Calculated properties

## SrPtP (Pmc21)
r²SCAN results
formation energy: -1.24 eV per atom

## AgAsGeO5 (C2/c, monoclinic)
r²SCAN results
formation energy: -1.26 eV per atom

## In3PdPt2Sc3 (P-62m, hexagonal)
r²SCAN results
mean Bader basin volume (Sc): 11.3 Å³
mean Bader basin volume (Pd): 21.4 Å³
mean Bader basin volume (Pt): 27.6 Å³
mean Bader basin volume (In): 21.0 Å³

## NbMnGaC (P-3m1)
r²SCAN results
reflectance (450 nm): 48 %
reflectance (550 nm): 50 %
reflectance (633 nm): 52 %
reflectance (650 nm): 51 %

## AuGa2Ti2 (P4/mbm, tetragonal)
r²SCAN results
elastic constant (C11): 259 GPa
elastic constant (C12): 92.3 GPa
elastic constant (C13): 88.2 GPa
elastic constant (C33): 181 GPa
elastic constant (C44): 101 GPa
elastic constant (C66): 91.8 GPa

## CuLa2Pd3Sn4 (P-4m2, tetragonal)
r²SCAN results
density: 8.39 g/cm³

## VTe4At (P-1)
r2SCAN+rVV10 results
field gradient Vzz (V): 2.56 ×10²¹ V/m²
field gradient's asymmetry (V): 0.66
quadrupole coupling size (V): 3.21 MHz
highest NQR line (V): 0.657 MHz
field gradient Vzz (At): -64.6 ×10²¹ V/m²
field gradient's asymmetry (At): 0.10

## AgBRh2 (R3m, rhombohedral)
r²SCAN results
mean Bader basin volume (Rh): 15.0 Å³
mean Bader basin volume (Ag): 16.4 Å³
mean Bader basin volume (B): 5.9 Å³

## F6KRb2V (P-1, triclinic)
r2SCAN+U results
energy above hull: 0.0 meV/atom
density: 3.58 g/cm³
observed: F6KRb2V (elpasolite, Fm-3m): density = 3.59 g/cm³ (powder)

## Ca2PdSnO6 (P21/c)
r²SCAN results
elastic constant (C11): 251 GPa
elastic constant (C12): 139 GPa
elastic constant (C13): 101 GPa
elastic constant (C22): 282 GPa
elastic constant (C23): 102 GPa
elastic constant (C33): 293 GPa

## SC16 copper(I) chloride
r2SCAN shifted to the HSE06 gap results
refractive index at long wavelengths: 2.20
electronic permittivity: 4.83
refractive index at 589 nm: 2.33
onset of direct absorption at 1 per μm: 2.23 eV
theoretical onset above band gap: 0.05 eV
onset of direct absorption at 10 per μm: 4.11 eV
observed: CuCl (F-43m): refractive index = 1.973 (at 589 nm), electronic permittivity = 3.7

## Mg3Rh2Ga4 (C2/m)
r²SCAN results
states at the Fermi level: 0.35 per eV per atom